Simulation summary

1. delta′-Ti2N, aluminum-on-titanium substitution (Al_{Ti}), 25% Al: HSE06 density of states within about 0.4 eV of the Fermi energy 0.250 states/eV per atom
2. anticotunnite Mg2Si: PBEsol density of states within about 0.4 eV of the Fermi energy 0.229 states/eV per atom
3. NbTiHf5N7 (space group R3m, no. 160): LDA density of states within about 0.4 eV of the Fermi energy 0.345 states/eV per atom
4. Zn4AgLa2Ge3 (space group P-4m2, no. 115), neutral vacancy on the zinc sublattice (V_{Zn}) (site 3 of 3), 30-atom cell: PBEsol density of states within about 0.4 eV of the Fermi energy 0.373 states/eV per atom